Tl2FeO5 (C2/c) | r²SCAN+U | formation energy: -1.0 eV atom⁻¹
pseudo-hollandite Cr5Se8Tl | DFT-r2SCAN | calculated smallest direct gap: 0.64 eV
ScTi3TaC5 (R3m) | DFT-r2SCAN | magnetic moment per atom: 0.0 μB per atom
Ba4CaS5 (R-3m), gap: HSE06, wavelength: 589, thickness: 500 | an independent-particle absorption spectrum (r²SCAN+rVV10, shifted to HSE06's gap) | calculated energy of the absorption threshold above the fundamental gap: 0.29 eV | refractive index at 589 nm: 2.21 | refractive-index anisotropy at 589 nm: 0.009
MgReC2 (P63/mmc) | DFT-r2SCAN | C p-projected N(E_F): 0.345 per eV per atom of any kind
trigonal IRhTe (#156) | rev-vdW-DF2 | magnetic moment per atom: 0.0 μB per atom
hexagonal BIr3Sc3Si2 (#189) | DFT-r2SCAN | density ρ: 9.79 g/cm^3 | E_hull (compound itself excluded from the hull): 116 meV/atom | cohesive energy of the solid: 6.47 eV atom⁻¹ | electronic density of states at the Fermi level N(E_F): 0.30 per eV per atom
monoclinic CuO5Pd4 (#6) | DFT-r2SCAN | formation energy: -0.6 eV atom⁻¹